First-principles data

According to MACE-MPA-0 (machine-learned potential), the neutral point defect V_O (site 2 of 4) in CaZrTa2O8 in C2 (24-atom cell, chemical potentials of the pure elements) has a formation enthalpy of 5.76 eV.

According to SevenNet-0 (machine-learned potential), the neutral point defect Nb_Ta in Li2TaNbO6 in R3 (40-atom cell, chemical potentials of the pure elements) has a formation enthalpy of 1.17 eV.

At the SevenNet-l3i5 (machine-learned potential) level, the neutral point defect Mg_i in MgCd4ZnSe6 in Cm (36-atom cell, chemical potentials of the pure elements) shows a formation enthalpy of 0.03 eV.

At the PET-OMat-S (machine-learned potential) level, a neutral N vacancy (next to 2 In and 4 Sc) in Sc2InN3 in C2/m (36-atom cell, from the pure elements) shows a formation enthalpy of 2.43 eV.

According to PET-OMAD-S (machine-learned potential), a neutral C vacancy (next to 5 Nb and 1 Ta) in TaNb2C3 in I4/mmm (30-atom cell, from the pure elements) has a formation enthalpy of -0.04 eV.

At the AM05 level, the neutral point defect V_Nb in HfTaNbN3 in P2_1/m (24-atom cell, chemical potentials of the pure elements) (remark: doubtful: it includes the strain energy of another functional's geometry) shows a formation enthalpy of 0.96 eV.

According to MACE-MPA-0 (machine-learned potential), a neutral N interstitial in WC-type NbN in P-6m2 (54-atom cell, Nb-rich) has a formation enthalpy of 5.69 eV.

According to rev-vdW-DF2, a neutral N vacancy (site 2 of 3) in YSc5N6 in P-3m1 (36-atom cell, from the pure elements) (remark: doubtful: it includes the strain energy of another functional's geometry) has a formation enthalpy of 3.51 eV.

At the optB88-vdW level, a neutral Sr vacancy (next to 12 Sr) in BaSr4 in R-3m (35-atom cell, Sr-rich) (remark: doubtful: it includes the strain energy of another functional's geometry) shows a formation enthalpy of 1.63 eV.

At the DFT-r2SCAN level, the neutral point defect V_Hf (6-fold site) in Hf2S2SeTe in P3m1 (24-atom cell, chemical potentials of the pure elements) (remark: doubtful: it includes the strain energy of another functional's geometry) shows a formation enthalpy of 6.95 eV.

At the DFT-PBEsol level, a neutral W vacancy in WTi3C4 in R-3m (32-atom cell, from the pure elements) shows a formation enthalpy of 4.51 eV.

At the PBE+D4 level, the neutral point defect V_Ag in AgCuIn4 in I422 (24-atom cell, chemical potentials of the pure elements) (remark: doubtful: it includes the strain energy of another functional's geometry) shows a formation enthalpy of 0.32 eV.

According to DFT-r2SCAN, the neutral point defect V_Hf (site 2 of 2) in Hf3TiC4 in C2/m (32-atom cell, chemical potentials of the pure elements) (remark: doubtful: it includes the strain energy of another functional's geometry) has a formation enthalpy of 9.34 eV.

At the DFT-PBEsol level, the neutral point defect V_O (next to 1 Ga and 3 Zn) in indium gallium zinc oxide in R3m (28-atom cell, chemical potentials of the pure elements) shows a formation enthalpy of 4.33 eV.

According to rev-vdW-DF2, a neutral Te vacancy (next to 3 Mo) in WMoTe4 in P-6m2 (24-atom cell, from the pure elements) has a formation enthalpy of 2.89 eV.

At the DFT-r2SCAN level, a neutral Si vacancy (next to 1 C) in Si3C in R-3m (32-atom cell, Si-rich) shows a formation enthalpy of 0.42 eV.

At the DFT-r2SCAN level, the neutral point defect V_Al (5-fold site) in alpha-dialuminum trisulfide in P6_1 (Al-rich limit, 30-atom supercell) (remark: doubtful: it includes the strain energy of another functional's geometry) shows a formation enthalpy of 5.89 eV.

According to DFT-PBE, the neutral point defect V_C (site 2 of 3) in TiTaNbC3 in Imm2 (30-atom cell, chemical potentials of the pure elements) (remark: doubtful: it includes the strain energy of another functional's geometry) has a formation enthalpy of 0.51 eV.

According to PBE+D3(BJ), a neutral Ti interstitial in 1T-TiS2 in P-3m1 (under +3% of biaxial strain in the (0001) plane, 27-atom cell, S-rich) has a formation enthalpy of 1.06 eV.

At the DFT (LDA) level, the neutral point defect v_C (next to 3 Si and 1 V) in VSiC2 in P6_3mc (32-atom cell, chemical potentials of the pure elements) (remark: doubtful: it includes the strain energy of another functional's geometry) shows a formation enthalpy of 2.17 eV.

At the DFT (LDA) level, the neutral point defect Bi_Te (next to 2 Bi and 1 Sb) in a sheet of BiSbTe3 (20-atom cell, chemical potentials of the pure elements) (remark: doubtful: it includes the strain energy of another functional's geometry) shows a formation enthalpy of 0.98 eV.

At the DFT-PBEsol level, the neutral point defect B_i in HfZrCN in P4/mmm (32-atom cell, chemical potentials of the pure elements) shows a formation enthalpy of 4.20 eV.

According to DFT-PBEsol, the neutral point defect V_S in titanium monosulphide in P6_3/mmc (S-rich limit, 36-atom supercell) has a formation enthalpy of 4.32 eV.

At the LAK level, the neutral point defect V_Hf in HfZr2CN2 in P3m1 (24-atom cell, chemical potentials of the pure elements) (remark: doubtful: it includes the strain energy of another functional's geometry) shows a formation enthalpy of 4.42 eV.

At the PET-MAD-S 1.6 (machine-learned potential) level, a neutral Hf vacancy (site 2 of 3) in Hf2CN in C2/m (24-atom cell, from the pure elements) shows a formation enthalpy of 6.17 eV.

At the PET-OMAD-S (machine-learned potential) level, a neutral Bi vacancy in Bi2O2Se in I4/mmm (25-atom cell, from the pure elements) shows a formation enthalpy of 4.60 eV.

At the PET-OMat-S (machine-learned potential) level, the neutral point defect V_Te in KLiTe in P4/nmm (in-plane strain: +1.5% biaxial, plane: (001), cell size: 24 atoms, μ_i = μ_i(pure element)) shows a formation enthalpy of 4.02 eV.

According to DFT-PBEsol, the neutral point defect Ag_Sr in SrAg2Ge2 in I4/mmm (25-atom cell, chemical potentials of the pure elements) has a formation enthalpy of 3.59 eV.

According to DFT-PBEsol, the neutral point defect V_Co in CoNiSi4 in R-3m (24-atom cell, chemical potentials of the pure elements) has a formation enthalpy of 3.11 eV.

At the MS2 level, a neutral F vacancy in LiPF6 in R-3 (under +3% of biaxial strain in the (0001) plane (on the ordered crystal's own axes), 32-atom cell, from the pure elements) (remark: doubtful: it includes the strain energy of another functional's geometry) shows a formation enthalpy of 4.94 eV.

According to SevenNet-l3i5 (machine-learned potential), the neutral point defect Pb_i in PbSiGe2 in P-4m2 (32-atom cell, chemical potentials of the pure elements) (remark: doubtful: the cells may differ in a second way, such as a distortion that only some of them made, so their differences needn't come from the stated change) has a formation enthalpy of 1.88 eV.

At the SevenNet-l3i5+D3(BJ) (machine-learned potential) level, the neutral point defect Li_i in indium monoarsenide in P3m1 (36-atom cell, chemical potentials of the pure elements) shows a formation enthalpy of -0.62 eV.